Simulation summary

## ZnTe₁₋ₓSeₓ (x = 0.244) (F4̄3m), statistically disordered mixed crystal
r2SCAN+rVV10 results
E_form: -0.6 eV per atom

## beta-RuP4 (P-1), (111) surface, ending in P over P and Ru, from the bulk band edges
DFT-r2SCAN results
EA: 4.0 eV

## Sr₂Cu(PO₄)₂ (C2/m), (001) face, O-terminated, with O and Sr beneath
DFT-r2SCAN results
mean in-plane tensile surface stress: 0.9 N/m

## MgTe₂O₅ (Pbcn), Sb_Te defect
DFT-HSE06 results
remark: further charges may be stable
acceptor ionization energy (0/-): 0.55 eV
trap depth Ec − Et (0/-): 2.82 eV

## GaP, beryllium diffusing interstitially, doubly positive
RPA+ on r2SCAN's orbitals results
migration energy for three-dimensional diffusion: 0.96 eV

## Mg₃PtO₂(BO₃)₂ (C2/m), (100) face, O-terminated, with Mg, O and B beneath, from the bulk band edges
DFT-HSE06 results
EA: 3.5 eV

## K₄Er₃ScO₈ (R3̄m), Hᵢ defect
DFT-HSE06 results
remark: 4f levels left out
trap level Et − Ev (+/-): 3.72 eV
trap depth Ec − Et (+/-): 1.78 eV

## h-BN, nearest-neighbor B_N–Mg_B pair
DFT-HSE06 results
remark: B_N–Mg_B(+3) may not be converged; shallow levels aren't counted
highest stable q: 3 e

## LaPd₂Ga₃ (P6/mmm), (101̄0) face, LaGa-terminated, with Pd beneath
DFT-r2SCAN results
work function Φ: 3.2 eV

## GaN, nearest-neighbor Fᵢ–Fᵢ pair
DFT-r2SCAN results
trap level Et − Ev (-/2-): 1.62 eV

## β-Si₃N₄ (P6₃/m), nearest-neighbor B_Si–O_N pair
DFT-HSE06 results
metastable acceptor ionization energy (0/-): 5.62 eV
metastable trap depth Ec − Et (0/-): 0.16 eV
metastable trap level Et − Ev (-/2-): 4.55 eV
metastable trap depth Ec − Et (-/2-): 1.22 eV

## Dy₂RuB₆ (Pbam), (010) face, B-terminated, with DyB, Dy and RuB beneath and, on the other side, B-terminated, with B, B, DyB, Dy and Ru beneath
DFT-r2SCAN results
avg. surface energy γs: 2.85 J m⁻²
mean direction-averaged surface stress (tensile positive): 1.8 N/m

## Ca2TaVO6 (P21/c), (010) surface, ending in 2 O over Ca, from the bulk band edges
DFT-HSE06 results
ionization energy: 5.6 eV

## triclinic CaSi₂O₅, Siᵢ defect
DFT-HSE06 results
remark: further charges may be stable
trap level Et − Ev (4+/2+): 3.15 eV
trap depth Ec − Et (4+/2+): 3.79 eV
trap level Et − Ev (2+/+): 4.03 eV
trap depth Ec − Et (2+/+): 2.91 eV
trap level Et − Ev (+/0): 4.26 eV
donor ionization energy (+/0): 2.67 eV

## InGaZnO₄ (P2/m), nearest-neighbor Al_Ga–N_O pair, modeled as an ordered alloy
DFT-HSE06 results
remark: Al_Ga–N_O(+4) has rearranged away from the named sites; Al_Ga–N_O(+4) may not be converged
metastable trap level Et − Ev (4+/3+): 1.46 eV
metastable trap depth Ec − Et (4+/3+): 1.52 eV

## BiIrSe (P2₁3), N_Se defect
r2SCAN with HSE06 band edges results
zero-phonon energy for hole capture at a centre of charge -1: 0.66 eV
E_rel (h⁺ capture at q = -1): 0.52 eV
⟨ħω⟩ (h⁺ capture, initial q = -1): 9 meV
Huang–Rhys factor (lower bound) for hole capture in the -1 charge state: 57.9
classical activation barrier to radiationless hole capture at a centre of charge -1: 0.01 eV